Calculated properties

1. amorphous oxide of In and Zn in the atomic ratio 1:2, O atom (neighbours In at 2.06 Å (which has 4 O), In at 2.15 Å (6 O), In at 2.29 Å (6 O); 2.64 Å from the defect) at interstitial H (charge -1; as H on metal; nearest metals Zn at 1.8 Å, In at 2.0 Å, In at 2.1 Å, Zn at 2.9 Å and Zn at 2.9 Å): r²SCAN ΔSCF (remark: not checked against measurements; a learned potential made the glass; usually not the lowest form at this charge; includes a lasting rearrangement of the glass; without the cell's charged background, about 0.2 eV higher per unit of positive charge) ΔBE(O 1s) relative to the O mean in the defect-free film -0.79 eV
2. InGaZnO4 (space group P2/m), W on In's site next to a vacancy of Ga, with its cations ordered, on the In site with 6 O neighbours at a mean 2.19 Å, net spin 2 μB at charge +2 and 1 μB at charge +1: DFT-HSE06 (remark: such values missed their lab check) lattice relaxation energy in charge state +2, starting from the relaxed structure of charge state +1 0.84 eV, S_HR in charge state +2, from the geometry of charge state +1 29, effective mode energy in charge state +2, one-dimensional +2/+1 configuration coordinate 23 meV, lattice relaxation energy in charge state +1, starting from the relaxed structure of charge state +2 1.16 eV, S_HR in charge state +1, from the geometry of charge state +2 34, effective mode energy in charge state +1, one-dimensional +2/+1 configuration coordinate 29 meV
3. amorphous oxide of In and Ga in the atomic ratio 1:1, O atom (bonded to 1 In and 2 Ga; 2.52 Å from the defect) at an O vacancy (charge +2; the missing O was bonded to 1 In and 2 Ga; nearest metals Ga at 2.2 Å, Ga at 2.3 Å, In at 2.5 Å, Ga at 2.8 Å and Ga at 3.6 Å): DFT-r2SCAN (remark: not checked against measurements; a learned potential made the glass; without the cell's charged background, about 0.2 eV higher per unit of positive charge; with the core hole its sign may differ) O 1s binding energy shift without final-state effects, relative to the O average in the defect-free film 0.62 eV, defect-induced initial-state shift in the O 1s binding energy of the same atom 0.43 eV
4. Ru (space group #194), (0001) cleavage through a layer of substitutional V on Ru sites, 1 V per 4 primitive in-plane unit cells (planar density 3.95 × 10¹⁴ cm⁻²), electrically neutral cell, cleaved between layers initially 2.13 Å apart, V on the relaxed fracture surface: DFT-r2SCAN (remark: r2SCAN probably overstates the clean faces' magnetism) work function (of the face with V) 4.85 eV
5. diffusion of the pair of substitutional Mg and a vacancy on Si sites along the (114)[1-10] symmetric tilt grain boundary in C11b WSi2: DFT-r2SCAN (remark: not checked against measurements) diffusion barrier along [11̄0] 2.58 eV, diffusion barrier along [221̄] 4.51 eV, lowest-direction migration energy relative to bulk 1.73 eV
6. bare Ta(110) substrate, ordered monolayer of the phosphonic acid C12H24F3O3P (R-PO(OH)2 → RPO3H* + ½ H2, R = 12,12,12-trifluorododecyl), 4.35 molecules per square nanometre, with 1 in the computational cell: BEEF-vdW on rev-vdW-DF2 geometries (remark: not checked against measurements) ΔE_rxn per molecule (vs uncoated surface + gas, negative if favourable) -3.57 eV, bare-substrate work function 5.01 eV
7. clean 2×1-reconstructed Si(001), reaction SiHCl3(g) → SiCl3* + H* (dissociative adsorption) at facing atoms of two dimer rows (bare Si and bare Si), slab area 2.36 nm² per cell: transition-state theory on HSE06-D3(BJ)//r²SCAN+rVV10 (remark: r2SCAN+rVV10 missed its lab check on barriers; a bare dimer is flat rather than buckled in some state; a spin crossing wasn't calculated) base-10 log of the elementary-step rate constant, in s⁻¹, from the adsorbed initial state at 800 °C 8.4, base-10 log of the elementary-step rate constant, in s⁻¹, from the adsorbed initial state at 1000 °C 9.1
8. gallium-doped Hf₀.₇₅Zr₀.₂₅O₂, monoclinic P21/c polymorph, 12.5% cation-site substitution, 3.12% of O sites vacant as compensation, stress-free, Hf₂₁Zr₇Ga₄O₆₂ SQS supercell, one configuration: HSE06 on r²SCAN+rVV10 geometries (remark: not checked against measurements) calculated energy gap (counting any defect levels) 5.32 eV
9. reaction Ir(hfac)(CO)2* + H* → Ir(CO)2* + Hhfac* on Ir(211), Hhfac: hexafluoroacetylacetone (enol), hfac: hexafluoroacetylacetonate: rev-vdW-DF2 (remark: this method missed its lab check; the path may rise further; only an estimate, as no saddle converged) activation energy relative to the separately adsorbed reactants 1.29 eV
10. Q³ α-cristobalite SiO₂(101) surface (4.9 SiOH nm⁻²), band of the Si-O stretch of OH bonded to Hf and Si (one mode per cell) at the reacting site after the step Si-O-H* + HfCl4 → Si-O-HfCl3* + HCl (earlier: SiCl4 binds at O-H and loses Cl as HCl, then H2O replaces the grafted group's Cl with OH, releasing HCl (three times)), supercell cross-section 1.6 nm²: r²SCAN+rVV10 (remark: not checked against measurements; the product may have lower forms) out-of-plane IR intensity per cell 71 km/mol
11. h-BN (space group P63/mmc), C on B's site next to C on N's site, at the measured lattice, charge +1, spin 1/2, about C2v symmetry, nucleus: C with 1 C at 1.43 Å and 2 B at 1.54 Å, part of the defect and with the most spin: DD-PBE0 on HSE06 geometries ¹³C isotropic hyperfine parameter a_iso 41.5 MHz, dipolar part of the ¹³C hyperfine interaction, (A∥ − A_iso)/2 51.4 MHz, site spin magnetisation (Voronoi-cell integration) 0.548 electrons
12. Rh (space group #225), (111) cleavage through a layer of substitutional Se on Rh sites, Γ_Se = 4.0 nm⁻² (1 per 4 primitive 2D cells), cell charge q = 0, cleaved between atomic planes spaced by 2.19 Å: DFT-r2SCAN (remark: r2SCAN probably overstates the clean faces' magnetism) unrelaxed cleavage energy at full separation 3.489 J m-2